At the HSE06//r2SCAN+rVV10 level, the reaction H(surface) + HCl(g) → Cl(surface) + H2(g) on 4H-SiC(0001) with a full H monolayer on the surface Si atoms, after 12.2 nm⁻² of the H have been replaced by Cl (surface area of 0.98 nm² per cell) (remark: r2SCAN+rVV10 missed its lab check on metals; a rebuilt layer, which a real surface needn't reach; on the hexagonally stacked one of this polytype's two terraces) shows a coverage-averaged reaction energy, 0 → this coverage of -0.21 eV and a mean energy of reaction for raising the coverage from 9.2 per nm² to this value of 0.38 eV.
According to LAK on r2SCAN geometries, substitutionally Ga-doped Zn$_2$SnO$_4$ (P$_{4122}$) (12.5% of Zn sites, 3.1×10²¹ cm⁻³) (periodically repeated neutral dopants, site with 6 O neighbors and point symmetry 2, r2SCAN lattice constants of the pristine host, no SOC) (remark: not checked against measurements; another form is close in energy, and other methods may prefer it) has a v$_{doped}$/v$_{undoped}$ (band velocity at the Fermi surface, supercell folding corrected) of 0.99, an unfolded spectral weight at the Fermi level of 98 %, a Ga-derived fraction of the band at the Fermi level E$_F$ of 3.3 % and a projected weight of the undoped band on the atom to be replaced, at the Fermi surface of 2.0 %.
According to ωB97M-V//ωB97X-D3(BJ), the gas-phase dissociation Si(NMe2)⁺ → Si + NMe2⁺ (rearranged) (remark: not checked against measurements) has a ΔE of dissociation at 0 K of 3.46 eV.
At the transition-state theory with Eckart tunneling on CCSD(T)//ωB97X-D3(BJ) level, the gas-phase protolysis Al(CH$_3$CH(CH$_3$)O)(CH$_3$)$_2$ + PH$_3$ → Al(CH$_3$CH(CH$_3$)O)(CH$_3$)(PH$_2$) + CH$_4$ (remark: the same calculation in ωB97M-V missed its lab check on rates) shows a log10(k$_∞$/cm³ molecule⁻¹ s⁻¹) at 100 °C of -30.1, a log10(k$_∞$/cm³ molecule⁻¹ s⁻¹) at 200 °C of -26.9, a log10(k$_∞$/cm³ molecule⁻¹ s⁻¹) at 300 °C of -24.7 and a log10(k$_∞$/cm³ molecule⁻¹ s⁻¹) at 400 °C of -23.1.
According to PBEsol ΔSCF on r2SCAN+rVV10 geometries, an N atom (bonded to 2 C and Hf; one of 2 alike) of intact adsorbed Hf(NMe2)4 on OH-terminated anatase TiO$_2$(001) (4.7 terminal OH nm⁻²) (θ = 0.78 nm⁻²) (remark: its lab check passed, but had no case like this; the real surface's full reconstruction is left out; at best metastable, as a reacted form is lower) has an E$_B$(N 1s) (adsorbate-free surface E$_{vac}$ = 0, calibrated to one experimental line) of 403.08 eV.
At the TASK on r2SCAN geometries level, α-Ga$_2$O$_3$ (R-3c) with Sb/(Sb+Ga) = 6.25% (2.6×10²¹ cm⁻³) (periodic dopants in charge state q = 0, undoped lattice parameters from r2SCAN, w/o SOC) (remark: not checked against measurements) shows a mean energy of the Sb p level in the conduction band above the valence band edge of 7.32 eV, a bottom of the Sb p level in the conduction band (above the valence band edge) of 6.81 eV, an upper bound of the Sb p resonance in the conduction band above the VBM of 7.72 eV, an occupation of the Sb p-like state in the conduction band of 0.0 % and a share on Sb of the Sb p level in the conduction band of 41 %.
According to PBEsol ΔSCF on HSE06 geometries, an Al atom (bonded to 3 O at 1.74 to 1.77 Å and 1 N at 1.81 Å; bonded to the added N; 0.3 Å into the amorphous InGa3Zn2O8 from the interface) at an O vacancy with added NH (charge 0; 0.6 Å into the amorphous Al2O3 from the interface) in a stack of amorphous Al2O3 on amorphous InGa3Zn2O8 (remark: atoms' shifts narrowly missed their lab check; one small model of the interface; includes a wider rearrangement of the stack; the frozen core made Al's shifts 12% off in test molecules; includes this model's interface dipole) has a ΔE$_B$(Al 2p) referenced to the average line position inside the a-Al$_2$O$_3$ layer without the defect of -0.76 eV, an initial-state component of the Al 2p binding-energy shift, referenced to the average peak position inside the pristine a-Al$_2$O$_3$ of -0.56 eV and a final-state term in ΔE$_B$(Al 2p), taking the interior mean of the defect-free amorphous Al$_2$O$_3$ as zero of -0.20 eV.
According to LC-ωPBE-D3(BJ)/SMD//B3LYP-D4, the Ti(OH)$_3$-NHTi(OH)$_3$ + H2O reaction (aq, Ti–N cleavage, cluster model of oxidized Ti nitride surface) (extra explicit H2O: 3, medium: pure water, reaction: hydrolysis) (remark: this method missed its lab check; the change with temperature is unreliable; the metal has fewer neighbors than in many solids, so may react far more easily than its film; the metal may hold too few waters; ωB97M-V's barriers on metals are below measured ones; forms with a further bridge, which can be much lower, were left out) has a log₁₀(k$_{TST}$/s⁻¹) per bond (pure H₂O, 160 °C) of 9.6.
According to DD-PBE0 on HSE06 geometries, aluminum-site gold (Au$_{\mathrm{Al}}$) in corundum (alumina) (charge +1, spin 1/2, about C1 symmetry, nucleus: O with 3 Al at 1.87 to 2.02 Å and 1 Au at 1.98 Å, 1.98 Å from the atom with the most spin) has a ¹⁷O Fermi contact term of -12.4 MHz, an axial component of the ¹⁷O hyperfine tensor, (A∥ − A$_{iso}$)/2 of -5.73 MHz, a ¹⁷O quadrupole coupling constant of -7.81 MHz and a Voronoi atomic spin population ρ of 0.027 electrons.
At the HSE06 level, rhodium in an interstitial position (Rh$_{\mathrm{i}}$) in beta-silicon nitride (charge +2, spin 1/2, about Ci symmetry, nucleus: Rh with 6 N at 2.29 to 2.49 Å, part of the defect and with the most spin) (remark: transition-metal guests' couplings missed their lab check; the orbital term is left out, and may be large) shows a smallest-magnitude principal value of the ¹⁰³Rh hyperfine tensor of 4.71 MHz, an intermediate-magnitude principal value of the ¹⁰³Rh hyperfine tensor of 51.1 MHz, a rhodium-103 principal hyperfine constant largest in magnitude of 81.6 MHz and a core-polarization contribution to the ¹⁰³Rh Fermi-contact hyperfine term of 15.2 MHz.
According to HSE06, cobalt in an interstitial position (Co$_{\mathrm{i}}$) in 1T-hafnium disulfide [No. 164] (Δμ$_i$ = 0 for all elements, relative to the elemental phases) (remark: a lower state may be missing; a hybrid suits this metal reservoir poorly; not checked against measurements) has a defect formation energy E^f for a mid-gap Fermi level of -0.98 eV, a stable charge state q at midgap E$_F$ of 2 e, an energy of formation for net charge +2 with the electron chemical potential at the VBM of -2.85 eV and an energy of formation for net charge +1 with the electron chemical potential at the VBM of -1.88 eV.
According to rev-vdW-DF2, the reaction Sc(Me-amd)Cp2* → Sc(CH3NC(CH3)NCH2)Cp2* + H* on Al/Sc-terminated Al3Sc(111) precovered with 15.3 Al per nm² (2.03 nm² cell, Me-amd: N,N'-dimethylacetamidinate) (remark: this method missed its lab check on clean surfaces' barriers; the surface itself rearranges; the layer rearranges into a higher form than its reference, and a lower one may exist; only an estimate, as no saddle converged) has a reaction barrier measured from the adsorbed reactant of 1.51 eV and an E$_{TS}$ − E(gas-phase reactant) of 0.54 eV.
At the binary-encounter-Bethe (BEB) theory on Hartree-Fock orbitals with an ωB97M-V threshold level, gaseous GaBr3(C2H4) (name: tribromo(ethylene)gallium) (remark: this method missed its lab check) shows a maximum total electron-impact ionization cross section of 18.9 Å².
According to rev-vdW-DF2 on r2SCAN+rVV10 geometries, one V atom on free-standing graphene with a six-atom hole (one ring) whose 6 rim atoms each carry one F (remark: not checked against measurements; a trap on the path costs more to leave; leaving the opening costs more) has a barrier to cross the sheet from its landing position of 0.37 eV.
According to r2SCAN ΔSCF on r2SCAN+rVV10 geometries, a C atom (in C8H24N4Ta; bonded to 3 H and N; one of 8 alike) of the adsorbed product of the step O-H* + Ta(NMe2)5 → O-Ta(NMe2)4* + HNMe2 on hydroxylated wurtzite ZnO(10$\bar{1}$0) with 3.0 terminal OH, 3.0 bridging OH and 3.0 H$_2$O per nm² (θ = 0.75 nm⁻²) (remark: its lab check passed, but had no case like this; the product may have lower forms) has an E$_B$(C 1s) (adsorbate-free surface E$_{vac}$ = 0, calibrated to one experimental line) of 289.81 eV.
At the rev-vdW-DF2 level, HCOOH* → HCO* + OH* on ruthenium(10$\bar{1}$5) with a preadsorbed acac layer of 1.8 acac per nm² (1.69 nm² cell, acac: acetylacetonate) (remark: this method missed its lab check on clean surfaces' barriers) shows a reaction barrier measured from the adsorbed reactant of 0.44 eV and an activation energy of the reverse reaction from the separately adsorbed products of 1.35 eV.
According to r2SCAN ΔSCF on r2SCAN+rVV10 geometries, an I atom (bonded to Ti, and to 3 Rh of the surface; one of 3 alike) of intact adsorbed TiI4 on bare Rh(111) (coverage 1.01 per nm²) (remark: not checked against measurements; partly dissociated, with a bond stretched by over 18%; at best metastable, as a reacted form is lower) has a core-level I 3d5/2 binding-energy shift (relative to I bonded to Ti in gaseous titanium tetraiodide, after adding the adsorbate-free surface's work function) of -1.11 eV, an initial-state part of the I 3d5/2 shift (relative to I bonded to Ti in gaseous titanium tetraiodide, after adding the adsorbate-free surface's work function) of 1.36 eV and a final-state (screening) part of the I 3d5/2 shift (relative to I bonded to Ti in gaseous titanium tetraiodide, after adding the adsorbate-free surface's work function) of -2.47 eV.
At the transition-state theory on RPBE with r2SCAN+rVV10's prefactor level, a single Ru adatom at an A step (with a square microfacet) of Re(0001) (remark: the same calculation in r2SCAN+rVV10 missed its lab check on barriers) shows a k$_{hop}$,down per path (T = 25 °C) of 3.2e-05 s⁻¹, a k$_{hop}$,down per path (T = 100 °C) of 0.088 s⁻¹, a k$_{hop}$,down per path (T = 250 °C) of 740 s⁻¹ and a k$_{hop}$,down per path (T = 400 °C) of 110000 s⁻¹.
At the HSE06-D3(BJ)//r2SCAN+rVV10 level, the reaction SH* → S* + H* (decomposition of an adsorbed fragment; the group's H moves to a surface As atom that is three or more bonds from its site, and its S atom bonds to a surface Al atom that is two bonds from its site) at two bonded surface atoms (Al-SH and As-H) on otherwise clean AlAs(110) (in-plane supercell area of 1.36 nm²) (remark: r2SCAN+rVV10 missed its lab check on barriers; the products lie above the transition state; the saddle covers only part of the step) shows an E$_a$ of 0.49 eV.
According to harmonic transition-state theory on RPBE//rev-vdW-DF2, *(CH₃)₂NNH₂ → *CH₃N(CH₂)NH₂ + *H on Mo(110) predosed with fluorine to 10.7 atoms nm⁻² (lateral cell area: 1.12 nm²) (remark: the layer has a lower arrangement that the search missed; the barrier may be too high, as the path starts above the reactants' lowest state; the layer rearranges into a higher form than its reference, and a lower one may exist; any barrier to entering the layer is left out; may be too fast, as any rise to the separated fragments isn't counted) has a log10 of the unblocked reaction probability per gas-surface encounter at 300 °C (no blocking by the layer) of -6.6.
According to rev-vdW-DF2, WBr₅* + Si* → WBr₄* + SiBr* at the Si-terminated (112) facet of tetragonal WSi₂ with 14.5 Si per nm² already preadsorbed (lateral cell area: 1.24 nm²) (remark: this method missed its lab check on clean surfaces' barriers; it may split as it lands; the surface itself rearranges; the search may have missed a lower arrangement of the layer; only an estimate, as no saddle converged) has a transition-state energy relative to the separately adsorbed reactants of 1.49 eV.
According to transition-state theory on RPBE with r2SCAN+rVV10's prefactor, Co adatom on bare WC(0001), W-terminated (remark: the same calculation in r2SCAN+rVV10 missed its lab check on barriers) has a rate constant k$_{hop}$(25 °C) per path, easiest direction of 470000 s⁻¹, a rate constant k$_{hop}$(100 °C) per path, easiest direction of 1.1e+07 s⁻¹, a rate constant k$_{hop}$(250 °C) per path, easiest direction of 4.2e+08 s⁻¹ and a rate constant k$_{hop}$(400 °C) per path, easiest direction of 3.1e+09 s⁻¹.
According to PBEsol on rescaled r2SCAN geometries, a free-standing (0001) slab, 2.2 nm thick, of niobium disilicide (NbSi$_2$) [No. 180] (conduction along [11$\bar{2}$0] at 300 K, 10 atomic planes thick) (remark: not checked against measurements) has a width-normalised ballistic conductance for a chemical potential shift of -0.2 eV of 10.2 G₀/nm, a width-normalised ballistic conductance for a chemical potential shift of -0.1 eV of 10.8 G₀/nm, a width-normalised ballistic conductance for a chemical potential shift of +0.1 eV of 10.3 G₀/nm and a width-normalised ballistic conductance for a chemical potential shift of +0.2 eV of 9.71 G₀/nm.
At the HSE06 level, the near-interfacial P_Si defect with H incorporated in HfO$_2$-on-Si(001) (8.5 Å deep in Si, interface 1, top HfO$_2$/Si(001) interface) (remark: one site in one model; the passivant doesn't stay bonded at the defect; not checked against measurements) shows an energy of the passivation reaction with respect to free H$_2$ molecules, for a Fermi level at the center of the Si bandgap (negative values exothermic) of 1.19 eV.